Simulation summary

RPBE//r2SCAN+rVV10 predicts that the etch step *Mo + *F → MoF(g) (the Mo is an adatom, and takes F from the terrace) on Mo(110) with a terrace F coverage of 0.9 nm⁻² (1.12 nm² cell) (remark: not checked against measurements; the open-shell product is less sure) has an E_rxn to the isolated products of 4.35 eV, a desorption energy (E_des) of the gas-phase product of 4.29 eV and a desorption energy of the gaseous product from its lowest adsorbed form found of 4.77 eV.
LAK on r2SCAN geometries predicts that an O atom (bonded to 4 In; 3.91 Å from the defect) at interstitial H (charge +1; as a hydroxyl; nearest metals Zn at 2.5 Å, Zn at 2.7 Å, Zn at 2.8 Å, In at 2.9 Å and Ga at 3.6 Å) in amorphous oxide with a metal composition of In:Ga:Zn = 4:2:3 (remark: such values missed their lab check; a learned potential made the glass) has a ¹⁷O quadrupole coupling constant (C_Q) of 1.47 MHz.
ωB97X-D3(BJ) predicts that the first-order saddle point along the gas-phase silylation pathway from InCl3 + Si2H6 to In(SiH3)Cl2 + SiH3Cl (singlet path) has an incipient Si–Cl bond distance of 2.45 Å and a Mayer bond order of the incipient Si···Cl bond of 0.56.
PBEsol + Landauer transport predicts that the Σ53 (6-41)[11-2] symmetric tilt grain boundary in CsCl-type RuAl (remark: the same calculation in r2SCAN missed its lab check on pure metals' clean boundaries) has a RA of 1.10 fΩ m², a ⟨R⟩, average electron reflection probability of 59.9 % and a G/A (Landauer) of 0.5457 ×10¹⁵ S/m².
RPBE-D3//r2SCAN+rVV10 predicts that acetylacetone (enol) adsorbed on fluorinated wurtzite ZnO(10-10), with 11.9 F per nm² (coverage 0.75 per nm², reacted: split into C5H7O2 (on Zn) and H (on O), 1 O-H bond opened) (remark: not checked against measurements; the surface is metastable, as it has a lower form; other products may be lower) has an energy of reactive adsorption from the gas phase, negative for exothermic adsorption of -0.83 eV.
RPBE//r2SCAN+rVV10 gives a rearranged variant of OH/a-Al2O3 after 3.6 Br-for-OH substitutions per nm² (1.11 nm² cell) (remark: a rebuilt layer, which a real surface needn't reach; one patch of a glass that a learned potential made) a surface-modification-induced change in vacuum level relative to the electrostatic potential at the slab center of 2.44 eV.
CCSD(T)//ωB97X-D3(BJ) gives the gas-phase dissociative electron attachment e⁻ + nBuSH → nBu⁻ + SH (parent molecule: 1-butanethiol) (remark: not checked against measurements) a thermodynamic threshold (T = 0 K) of 3.11 eV.
B2GP-PLYP-D3(BJ)//ωB97X-D3(BJ) gives Cl⁻ production by DEA to gas-phase WHCl4 with WHCl3 as the neutral fragment (remark: not checked against measurements) a thermodynamic threshold (T = 0 K) of -0.52 eV.
DFT-r2SCAN gives a Ga atom (with a share of the trapped electrons; neighbours O at 1.84, 1.97 and 1.98 Å; nearest metal In at 2.93 Å; 1.61 Å from the defect) at an O vacancy (charge 0; the missing O was bonded to 1 In, 1 Ga and 1 Zn; nearest metals Ga at 1.6 Å, In at 2.4 Å, Zn at 2.5 Å, Zn at 2.8 Å and In at 3.0 Å) in a-InGaZnO4 obtained at a quenching rate of 270 K ps⁻¹ (remark: not checked against measurements; a learned potential made the glass; it may ionize in a larger cell; with the core hole its sign may differ) an initial-state contribution to the Ga 1s binding energy shift from the average over Ga atoms in the defect-free film of -0.03 eV and an initial-state Ga 1s core-level binding energy shift relative to the same atom in the defect-free structure of 0.17 eV.
CCSD(T)//ωB97X-D3(BJ) gives dissociative electron attachment to gas-phase RuI2(CO)2 yielding RuI(CO)2⁻ + I (remark: not checked against measurements) a thermodynamic threshold (T = 0 K) of -0.89 eV.
HSE06 on r2SCAN geometries predicts that SnO2 (P42/mnm) doped on the Sn site at an atomic ratio Ta/(Ta+Sn) of 4.17% (1.1×10²¹ cm⁻³) (periodic array of neutral dopants, at the undoped r2SCAN lattice, no spin-orbit coupling) (remark: not checked against measurements) has a mean energy of the second-lowest Ta d level in the conduction band (above the valence band edge) of 5.67 eV, a bottom of the second-lowest Ta d level in the conduction band (above the valence band edge) of 5.47 eV, a top of the second-lowest Ta d level in the conduction band (above the valence band edge) of 5.81 eV, a filling of the second-lowest Ta d level in the conduction band of 0.0 % and a share on Ta of the second-lowest Ta d level in the conduction band of 69 %.
r2SCAN-D4//ωB97X-D3(BJ) gives the gas-phase dissociation Zn(OSiMe3)2 → Zn(OSiMe3) + OSiMe3 (remark: not checked against measurements) a dissociation energy at 0 K of 4.25 eV.
HISS gives Si on the Zr site in monoclinic O2Zr (net spin 0 μB at charge 0 and 1 μB at charge -1, in a metastable form at charge -1) (remark: the host also self-traps holes; such values missed their lab check) a vertical photoluminescence energy for hole capture at charge -1 of 4.94 eV.
r2SCAN ΔSCF gives an In atom (with a share of the trapped electrons; neighbours O at 2.11, 2.15 and 2.20 Å; nearest metal In at 2.80 Å; 2.22 Å from the defect) at an O vacancy holding one H (charge -1; as H on metal; the missing O was bonded to 2 In and 2 Ga; nearest metals Ga at 2.0 Å, In at 2.1 Å, In at 2.2 Å, Ga at 2.2 Å and In at 3.5 Å) in amorphous oxide with a metal composition of In:Ga:Zn = 3:2:1 (remark: not checked against measurements; a learned potential made the glass; metals trap two of the electrons, and in HSE06 such forms are almost never as stable as charge +1; without the cell's charged background, about 0.2 eV higher per unit of positive charge) an indium 3d core-level binding energy minus its mean value in the film without defects of -0.42 eV.
DFT-HSE06 predicts that a substitutional Pt atom adjacent to H in an interstitial position in diamond cubic Si in Fd-3m, cubic (net spin 0 μB at charge +1 and 1 μB at charge 0) (remark: such energies were too low in their lab check) has an Eem for electron capture at q = +1 (vertical, if radiative) of 0.63 eV, an E_abs for electron photoemission to the conduction band from q = 0 (vertical) of 0.96 eV, a vertical photoluminescence energy for hole capture at charge 0 of 0.19 eV and an E_abs for hole photoemission to the valence band from q = +1 (vertical) of 0.51 eV.
ωB97M-V predicts that the gas-phase reaction BEt3 → BHEt2 + C2H4 (remark: this method missed its lab check) has an enthalpy of activation at 298 K (one step) of 141.2 kJ/mol, a GTS − G_reactants at 298 K and 1 bar, single step of 148 kJ/mol, a GTS − G_reactants at 500 K and 1 bar, single step of 150 kJ/mol, a GTS − G_reactants at 700 K and 1 bar, single step of 153 kJ/mol and an entropy of activation at 298 K and 1 bar (one step) of -22 J/(mol K).
HSE06 on r2SCAN geometries gives Si3Ge (P-4m2) with Al on 6.25% of the Ge sites (7.5×10²⁰ cm⁻³) (ordered alloy, periodic array of neutral dopants, at the undoped r2SCAN lattice, no spin-orbit coupling) (remark: this method missed its lab check) an optical mass for E ∥ c in the rigid-band model of the undoped crystal at matched hole density of 0.347 m_0 and a hole optical effective mass perpendicular to c from the rigid bands of the pristine host at equal carrier density of 0.349 m_0.
ωB97M-V//r2SCAN+rVV10 gives the reaction Hf* + 4 F* + 2 SiI4(g) → Hf vacancy + HfF2I2(g) + 2 SiFI3(g) at a top Hf atom (originally bonded to 6 F) on HfF4 (100) surface (1.52 nm² cell) (remark: r2SCAN+rVV10 missed its lab check on which materials etch) a net reaction energy per atom removed of 3.20 eV.
DFT-HSE06 gives interstitial Cu in zinc-blende GeSi in F-43m (ordered model, charge +1) (remark: its small supercell probably lowers the symmetry) a Cu–Si interatomic distance (4 closest Si neighbours) of 2.47 Å, a k_stretch(Cu–Si) for the 4 nearest Si atoms of 2.5 eV/Å², a Cu–Ge interatomic distance (6 closest Ge neighbours) of 2.80 Å and a k_stretch(Cu–Ge) for the 6 nearest Ge atoms of 0.9 eV/Å².
r2SCAN+rVV10 predicts that one Cr atom on free-standing monolayer 1T-PtSe2 with two Se vacancies, one in each face and as close as they can be (at the transition state for passing through) has an absolute out-of-plane displacement from the sheet mid-plane of 1.45 Å, a Bader partial charge of chromium of 0.98 e, a Hirshfeld spin moment of Cr of 3.99 Bohr magnetons, a M_tot of 4 Bohr magnetons, a shortest Cr-Pt distance of 2.44 Å and an energy penalty for distorting the sheet of 1.22 eV.
DFT (LDA) predicts that wurtzite-structure Ga0.75Sc0.25N with 8.33% of its cation sites occupied by Gd (stress-free, one quasi-random Ga32Sc12Gd4N48 cell, single domain) (remark: not checked against measurements) has an e33 of 2.00 C/m2, an e31 of -0.58 C/m2, an e15 of -0.31 C/m2 and an effective thin-film piezoelectric coefficient e31,f of -1.68 C/m2.
ωB97M-V/SMD//B3LYP-D4 gives the intermediate in the aqueous oxidation of the Ge-Ge bond of Ge(OH)3-GeH3 (a cluster model of germanium) by peracetic acid (3 further explicit waters, etchant at 1 mol/L, multistep oxidation; at this point: adduct) a WBI of the Ge–Ge bond to the leaving group of 0.88, a partial charge on the central Ge from IAO population analysis of 1.33 e and an IAO partial charge of the leaving germanium atom of 0.24 e.
PBE0-D3(BJ)/SMD//B3LYP-D4 gives the aqueous oxidation of the Ge-Ge bond of Ge(GeH3)(SiH3)(OH)-GeH3 (a cluster model of SiGe) by peracetic acid (3 further explicit waters, etchant at 1 mol/L, one-step oxidation) (remark: this method missed its lab check; the change with temperature is unreliable; B3LYP-D4 and ωB97M-V disagree, so the saddle may be misplaced; ωB97M-V's barriers for Ge and SiGe are far above those from measured etch rates) a log10(k_Eyring/s⁻¹) per bond at 80 °C with 1 mol/L etchant of -5.6.
ωB97X-D3(BJ) predicts that gaseous SiCl2(OSiH3)⁻ (singlet, anion of: dichloro(siloxo)silicon) has a Hirshfeld charge at the Si center of 0.03 e, a minimum Hirshfeld charge on a single Cl atom of -0.33 e, a most positive chlorine Hirshfeld atomic charge of -0.31 e and a Hirshfeld charge on the siloxo ligand of -0.39 e.